Calculated properties

| Compound | Symmetry | Theory | Result | measured |
|---|---|---|---|---|
| In2LiNbO6 | R3, no. 146 | r2SCAN+rVV10 | density 5.98 g/cm³; cohesive energy 5.38 eV/atom | - |
| Pr2O2Te | I4/mmm | r2SCAN | density 6.71 g/cm³; energy above competing phases -186 meV/atom | - |
| B3N3Na2Se | P321, no. 150 | r2SCAN+rVV10 | density 2.53 g/cm³; cohesive energy 5.52 eV/atom | - |
| Cu2PbS4Si | P3_121, no. 152 | r2SCAN+rVV10 | density 5.16 g/cm³; energy above competing phases 14 meV/atom; cohesive energy 4.13 eV/atom | Cu2PbS4Si (α, trigonal): density 5.0664 g/cm³ (calculated from X-ray cell) |
| Ni3OsIr2Pt2 | P4/nmm | r2SCAN | density 17.92 g/cm³; energy above competing phases 27 meV/atom; cohesive energy 6.01 eV/atom; states at Fermi level 0.99 per eV per atom | - |
| zinc-blende BeS | F-43m | r2SCAN+rVV10 | density 2.38 g/cm³; energy above competing phases -1237 meV/atom; cohesive energy 4.72 eV/atom | density 2.36 g/cm³ (ZnS type), cohesive energy 199.7 kcal/mol, or 4.33 eV per atom |
| ClHoO4W | C2/m, no. 12 | r2SCAN | density 6.19 g/cm³; energy above competing phases -17 meV/atom | - |
| Au2InLu | Fm-3m, no. 225 | r2SCAN | density 14.05 g/cm³; energy above competing phases 10 meV/atom; cohesive energy 4.12 eV/atom; states at Fermi level 0.39 per eV per atom | - |
| N2TiZn | Pmc2_1, no. 26 | r2SCAN+rVV10 | density 4.95 g/cm³; cohesive energy 5.15 eV/atom | - |
| AsAuTh | P4/nmm, no. 129 | r2SCAN+rVV10 | density 11.53 g/cm³; cohesive energy 5.47 eV/atom; states at Fermi level 0.14 per eV per atom | - |
| Li5TcO6 | C2/m | r2SCAN+rVV10 | density 3.80 g/cm³; energy above competing phases -86 meV/atom; cohesive energy 4.67 eV/atom | - |
| CuISe3 | Pmna, no. 53 | r2SCAN+rVV10 | density 5.33 g/cm³; energy above competing phases -2 meV/atom; cohesive energy 2.85 eV/atom | - |
| Fe3GeTe2 | P6_3/mmc, no. 194 | r2SCAN+rVV10 | density 7.05 g/cm³; energy above competing phases 16 meV/atom; cohesive energy 4.05 eV/atom; states at Fermi level 0.38 per eV per atom | density 7.3 g/cm³ (hexagonal, calculated from X-ray cell) |
| AgMgNaSr | P4/nmm, no. 129 | r2SCAN | density 3.24 g/cm³; energy above competing phases 21 meV/atom; cohesive energy 2.02 eV/atom; states at Fermi level 0.56 per eV per atom | - |
| RuSc2Tl | P4/mmm, no. 123 | r2SCAN+rVV10 | density 8.46 g/cm³; energy above competing phases -94 meV/atom; cohesive energy 4.93 eV/atom; states at Fermi level 0.33 per eV per atom | - |
| Pt5Sn | P6_3/mcm, no. 193 | r2SCAN | density 18.95 g/cm³; cohesive energy 5.49 eV/atom; states at Fermi level 0.699 per eV per atom | - |
| Ga2LaNi | Cmmm, no. 65 | r2SCAN | density 7.09 g/cm³; energy above competing phases -7 meV/atom; cohesive energy 4.24 eV/atom; states at Fermi level 0.64 per eV per atom | - |
| Y2ScAlO6 | P21/c | r2SCAN | density 5.12 g/cm³; energy above competing phases 31 meV/atom; cohesive energy 7.02 eV/atom | - |
| Li2BeCl4 | Fd-3m | r2SCAN | density 2.22 g/cm³; energy above competing phases 45 meV/atom; cohesive energy 3.59 eV/atom | - |
| Mn3Fe6Ga3Ge2 | Pmmm | r2SCAN | density 7.82 g/cm³; energy above competing phases 40 meV/atom; cohesive energy 3.97 eV/atom; states at Fermi level 0.47 per eV per atom | - |
| Cl2NSc2 | R-3m, no. 166 | r2SCAN+rVV10 | density 3.41 g/cm³; energy above competing phases -43 meV/atom; cohesive energy 5.49 eV/atom; states at Fermi level 0.28 per eV per atom | - |
| Ruddlesden-Popper Ba2O4Sn | - | r2SCAN+rVV10 | density 6.68 g/cm³; energy above competing phases -28 meV/atom; cohesive energy 5.46 eV/atom | Ba2O4Sn (I4/mmm): density 6.4 g/cm³ (nanostructure, experimental, nanocrystalline powder, hydrostatic in toluene) |
| As2Mo | C2/m, no. 12 | r2SCAN | density 8.02 g/cm³; energy above competing phases -18 meV/atom; cohesive energy 4.06 eV/atom; states at Fermi level 0.32 per eV per atom | - |
| GePRh | P2_1/c, no. 14 | r2SCAN | density 7.26 g/cm³; energy above competing phases 54 meV/atom; cohesive energy 4.74 eV/atom; states at Fermi level 0.21 per eV per atom | - |
| GeRh3Zn2 | Cmcm, no. 63 | r2SCAN | density 10.60 g/cm³; energy above competing phases 5 meV/atom; cohesive energy 4.41 eV/atom; states at Fermi level 0.23 per eV per atom | - |
| MgNi4Sr | F-43m, no. 216 | r2SCAN | density 6.46 g/cm³; energy above competing phases 119 meV/atom; cohesive energy 3.67 eV/atom; states at Fermi level 0.70 per eV per atom | - |
| CoGeLa | Pnma, no. 62 | r2SCAN | density 7.61 g/cm³; energy above competing phases 107 meV/atom; cohesive energy 4.71 eV/atom; states at Fermi level 0.46 per eV per atom | - |
| Cu4LuY | Imm2, no. 44 | r2SCAN | density 8.39 g/cm³; energy above competing phases 3 meV/atom; cohesive energy 4.26 eV/atom; states at Fermi level 0.58 per eV per atom | - |
| CaScPt | I4/mmm | r2SCAN | density 6.47 g/cm³; energy above competing phases 62 meV/atom; cohesive energy 4.81 eV/atom; states at Fermi level 0.64 per eV per atom | - |
| Cu2ZrSn | P63/mmc | r2SCAN | density 8.31 g/cm³; energy above competing phases 15 meV/atom; cohesive energy 4.48 eV/atom; states at Fermi level 0.17 per eV per atom | - |
| O3-NaO2Sc | - | r2SCAN | density 3.58 g/cm³; energy above competing phases -197 meV/atom; cohesive energy 5.81 eV/atom | - |
| CsLiO2 | Cmme, no. 67 | r2SCAN+rVV10 | density 4.65 g/cm³; cohesive energy 3.40 eV/atom | - |